Calculated properties

| Formula | Symmetry | System | Method | Remark | Result |
|---|---|---|---|---|---|
| Nb2MnIn | P4/mmm | - | DFT (r2SCAN) | - | average volume per atom 17.0 Å3/atom |
| NbRhAu | I4mm | - | OFR2 | doubtful: it includes the strain energy of another functional's geometry | formation energy per atom -0.33 eV per atom |
| Cu2PSe4 | I-42m | - | DFT (r2SCAN) | - | unit cell dimension a 5.668 Å; lattice parameter c 9.807 Å; D_calc 4.995 g/cc; average nearest-neighbour interatomic distance 2.281 Å; closest atom–atom distance 2.241 Å |
| monoclinic In2ZnSr2 | C2/m, No. 12 | - | vdW-DF3-opt1 | - | electronic density of states near the Fermi level (within about 0.4 eV) 0.682 states/eV per atom |
| SrZrSbAsO8 | Cm | - | DFT (PBEsol) | - | largest normal-mode wavenumber at the simulation cell's Brillouin-zone center 883.1 1/cm |
| NaLiCuF6 | P312 | (11-20) surface, 5.0 Å film | DFT (r2SCAN) | - | surface formation energy 0.44 J/m² |
| (100) orthorhombic Pb4CaS5 surface | Immm, No. 71 | film 8.3 angstroms in thickness | HSEsol | - | EA 2.70 eV |
| monoclinic In5Ag4 | C2/m, No. 12 | - | PET-OMat-S (machine-learned potential) | - | bulk elastic modulus 47 GPa |
| Y2Fe3Al | P63/mmc | neutral Y-on-Fe antisite, 36-atom cell | DFT (r2SCAN) | - | electronic density of states near the Fermi level (within about 0.4 eV) 0.926 states/eV per atom; spin polarisation of the electronic states near the Fermi level -41.27 %; total magnetic moment per cell 32.26 Bohr magnetons; highest spin magnetic moment among all atomic sites 2.687 Bohr magnetons |
| Na5Cl4Br | C2/m | (110) surface, 3.8 Å film | HISS | - | calculated bandgap 5.89 eV |
| tetragonal Al5Ni | P4/mmm, No. 123 | - | MACE-MPA-0 (machine-learned potential) | - | c44 30.97 GPa; Poisson's ratio νH in the Hill approximation 0.349; polycrystalline longitudinal sound velocity 6.378 km s⁻¹; transverse elastic wave velocity in the polycrystal 3.067 km s⁻¹; Debye temperature from elastic constants 416.3 K |
| cubic AlCoBe4 | F-43m, No. 216 | Ni at the Co position, site fraction 1/8 | r²SCAN+rVV10 | - | total magnetic moment per cell 0.997 Bohr magnetons; highest spin magnetic moment among all atomic sites 0.161 Bohr magnetons |
| Fe2CoGe | F-43m | - | WC | - | electronic density of states near the Fermi level (within about 0.4 eV) 0.661 states/eV per atom; spin polarisation of the electronic states near the Fermi level -4.53 %; highest spin magnetic moment among all atomic sites 2.574 Bohr magnetons |
| monoclinic Ta2Cd2O7 | C2/m, No. 12 | - | DFT (r2SCAN) | - | formation energy per atom -2.44 eV per atom |
| MgCu4Sn-type Ni4LaMg | - | neutral Mg-on-Ni antisite, 24-atom simulation cell, with respect to the elemental phases | PET-OMat-S (machine-learned potential) | - | energy of formation 0.64 eV |
| Na2PbMnBr6 | R3 | I substituting for Br (site 1 of 2), 1 in 18 | r²SCAN+rVV10 | - | calculated largest spacing between adjacent energy levels near the Fermi level 2.857 eV; calculated occupied-unoccupied gap 2.857 eV |
| kotulskite (PdTe) | - | Ge at the Te position, site fraction 1/16 | rev-vdW-DF2 | - | electronic density of states near the Fermi level (within about 0.4 eV) 0.529 states/eV per atom |
| VInO4-V | - | H at the O position (4-fold site), site fraction 1/32 | r²SCAN+D3(BJ) | - | total magnetic moment per cell 1 Bohr magnetons; highest spin magnetic moment among all atomic sites 0.744 Bohr magnetons |
| HfNb4N5 | I4/m | (100) surface, 7.0 Å film | hybrid DFT (HSE06) | - | calculated bandgap 0.00 eV |
| tetragonal ZnHg4SeTe4 | I-4, No. 82 | Cd at the Hg position, site fraction 1/12 | DFT (r2SCAN) | - | unit cell dimension a 10.11 Å; lattice parameter c 6.410 Å; average distance from the dopant site to its 4 nearest neighbors 2.795 Å; per-atom volume change ΔV/V0 -0.055 % |
| tetragonal Cu9PdRh2 | P4/mmm, No. 123 | Au at the Cu position (site 3 of 4), site fraction 1/36 | DFT (r2SCAN) | - | ΔE_sub 0.20 eV |
| (010) B19′ PdTi surface | - | film 9.0 angstroms in thickness | hybrid DFT (HSE06) | - | calculated bandgap 0.00 eV |
| monoclinic Ni8Co4Y | C2/m, No. 12 | neutral Ni vacancy defect (14-fold site), periodic cell with 26 atoms | hybrid DFT (HSE06) | - | electronic density of states near the Fermi level (within about 0.4 eV) 0.261 states/eV per atom; spin polarisation of the electronic states near the Fermi level -12.95 %; total magnetic moment per cell 27.38 Bohr magnetons; highest spin magnetic moment among all atomic sites 2.171 Bohr magnetons |
| (100) tetragonal SnPb4Se2Te3 surface | I4mm, No. 107 | film 4.4 angstroms in thickness | DFT (PBEsol) | - | EA 3.61 eV |
| hexagonal Al3IrHf2 | P63/mmc, No. 194 | neutral Al-on-Ir antisite, 36-atom simulation cell, with respect to the elemental phases | r²SCAN+rVV10 | doubtful: it includes the strain energy of another functional's geometry | energy of formation 1.65 eV |
| Zn2MgSrGe2 | - | (11-20) thin film, ca. 9 Å thick, in the ordered crystal's own setting, outermost Zn sites occupied by Cd | MS1 | doubtful | work function Φ 3.38 eV |
| rhombohedral Lu2C3N6 | R-3c, No. 167 | - | DFT (r2SCAN) | - | calculated largest spacing between adjacent energy levels near the Fermi level 4.508 eV; calculated occupied-unoccupied gap 4.508 eV |
| monoclinic Ni2Pt3Co | C2/m, No. 12 | - | PBEsol+SOC | - | magnetization M 0.68 μ_B/atom |
| RbHgBiBr6 | P312 | - | hybrid DFT (HSE06) | - | calculated largest spacing between adjacent energy levels near the Fermi level 3.495 eV; calculated occupied-unoccupied gap 3.495 eV |
| cubic NiIrNbMg | F-43m, No. 216 | Ag at the Ir position, site fraction 1/8 | MS-B86bl | - | electronic density of states near the Fermi level (within about 0.4 eV) 0.789 states/eV per atom |
| Ag4Cu3Al | R3m | (11-20) surface, 5.6 Å film | DFT (r2SCAN) | - | calculated bandgap 0.00 eV |
| monoclinic Hf3GeO8 | P2/m, No. 10 | neutral O vacancy defect (site 4 of 4), 24-atom simulation cell, with respect to the elemental phases | DFT (PBEsol) | - | energy of formation 6.89 eV |